With revPBE, we obtain for a (001) film of vanadium oxide (VO2) (thickness ≈ 7 Å, Nb substituted for the outermost V) a density of states within about 0.2 eV of the Fermi level of 0.495 states/eV per atom, a spin polarisation near the Fermi level of 96.56 % and a largest spin moment on one atom of 1.187 μB. Calculations on an ordered TiSi0.5Ge0.5(010) slab (space group Cmmm, orthorhombic) (thickness t = 4.3 Å) with vdW-DF-C09 yield a density of states within about 0.2 eV of the Fermi level of 0.468 states/eV per atom. Calculations on the (111) surface of PtAg3 (space group Pm-3m) (6.9 Å film) with PW91 (remark: doubtful) yield a density of states within about 0.2 eV of the Fermi level of 0.257 states/eV per atom. Calculations on a B2 MnRh(110) slab (thickness t = 12.7 Å) with DFT (PBEsol) yield a density of states within about 0.2 eV of the Fermi level of 0.962 states/eV per atom, a spin polarisation near the Fermi level of 46.10 % and a largest spin moment on one atom of 3.640 μB. Calculations on the (11-20) face of calcium nitride (Ca2N) (space group R-3m, rhombohedral) (thickness t = 9.0 Å) with r2SCAN+D4 yield a density of states within about 0.2 eV of the Fermi level of 0.296 states/eV per atom. Calculations on TiAl intermetallic (space group P-6m2, hexagonal) with DFT (PBE) yield a density of states within about 0.2 eV of the Fermi level of 1.283 states/eV per atom and a mean Fermi velocity of 2.897 10⁵ m/s. With WC, we obtain for a bcc V(110) slab (thickness t = 12.7 Å) a density of states within about 0.2 eV of the Fermi level of 1.700 states/eV per atom. With DFT-LDA, we obtain for the (001) face of zirconium boride (ZrB12) (space group Fm-3m, cubic) (thickness t = 11.1 Å) a density of states within about 0.2 eV of the Fermi level of 0.165 states/eV per atom. With r2SCAN meta-GGA, we obtain for a (10-10) film of MoC (about 10 Å thick, with As for the outermost C) a density of states within about 0.2 eV of the Fermi level of 0.562 states/eV per atom. With DFT (PBEsol), we obtain for the (010) surface of FeNiB2 (space group Pmn21) (15.3 Å film) a density of states within about 0.2 eV of the Fermi level of 0.594 states/eV per atom. Calculations on a sheet of TaSSe (space group P6_3mc, hexagonal) (1 layer thick) with PBE+D3(BJ) yield a density of states within about 0.2 eV of the Fermi level of 0.795 states/eV per atom. Calculations on SnGe2 (space group P3m1) with DFT (PBEsol) yield a density of states within about 0.2 eV of the Fermi level of 0.068 states/eV per atom. With DFT (PBEsol), we obtain for rock-salt EuO (remark: doubtful) a density of states within about 0.2 eV of the Fermi level of 0.771 states/eV per atom and a spin polarisation near the Fermi level of 82.52 %. Calculations on the (100) surface of Co2NiSi6 (space group Immm) (7.6 Å film) with DFT (PBE) yield a density of states within about 0.2 eV of the Fermi level of 0.544 states/eV per atom. With DFT-LDA, we obtain for the (100) face of barium manganese germanide (BaMnGe) (space group P4/nmm, tetragonal) (thickness t = 9.9 Å) (remark: doubtful: this method may have relaxed the cell to another structure than the given one) a density of states within about 0.2 eV of the Fermi level of 0.954 states/eV per atom, a spin polarisation near the Fermi level of 19.39 % and a largest spin moment on one atom of 1.389 μB. With revPBE, we obtain for titanium silicide (TiSi) (space group Cmmm, orthorhombic) a density of states within about 0.2 eV of the Fermi level of 0.604 states/eV per atom and a mean Fermi velocity of 4.417 10⁵ m/s.